First-principles data

DFT-HSE06 predicts that a neutral Cu vacancy (V$_{\mathrm{Cu}}$) in tetragonal NiAgCu$_{2}$ (P4/mmm, No. 123) (32-site supercell, all Δμ = 0 relative to the elemental phases) (remark: doubtful: it includes the strain energy of another functional's geometry) has a formation energy of 1.10 eV. PET-OMat-S (machine-learned potential) gives the neutral B interstitial (B$_{\mathrm{i}}$) in tetragonal Nb$_{7}$Au (P4/mmm, No. 123) (Au-rich limit, 32-atom supercell) a formation energy of 0.69 eV. r2SCAN+D3(BJ) gives neutral antisite Nb on the Na sublattice (Nb$_{\mathrm{Na}}$) in cubic Na$_{3}$NbSe$_{4}$ (I$\bar{4}$3m, No. 217) (32-site supercell, all Δμ = 0 relative to the elemental phases) (remark: doubtful: it includes the strain energy of another functional's geometry) a formation energy of 3.17 eV. SevenNet-0 (machine-learned potential) predicts that a neutral Ir vacancy (next to 4 Co, 3 Ir and 5 Ni) in Ir2Co5Ni3 (Cm) (30-atom cell, from the pure elements) has a formation energy of 1.23 eV. r2SCAN+D4 predicts that a neutral Ga vacancy (V$_{\mathrm{Ga}}$) (next to 3 P and 1 Sb) in monoclinic Ga$_{4}$P$_{2}$AsSb (Pm, No. 6) (32-site supercell, all Δμ = 0 relative to the elemental phases) (remark: doubtful: it includes the strain energy of another functional's geometry) has a formation energy of 3.09 eV. DFT-PBEsol predicts that a neutral Hf vacancy (V$_{\mathrm{Hf}}$) (site 2 of 4) in trigonal Hf$_{4}$ZrS$_{9}$Se (P3m1, No. 156) (60-site supercell, all Δμ = 0 relative to the elemental phases) (remark: doubtful: it includes the strain energy of another functional's geometry) has a formation energy of 6.30 eV. vdW-DF-cx gives a neutral H interstitial in TiV2Cr (P4/mmm) (32-atom cell, from the pure elements) (remark: doubtful: it includes the strain energy of another functional's geometry) a formation energy of -0.65 eV. DFT-HSE06 predicts that a neutral Sc vacancy (V$_{\mathrm{Sc}}$) (next to 4 Cu and 8 Sc) in monoclinic Sc$_{5}$Cu$_{2}$ (C2/c, No. 15) (Sc-rich limit, 28-atom supercell) (remark: doubtful: it includes the strain energy of another functional's geometry) has a formation energy of 1.70 eV.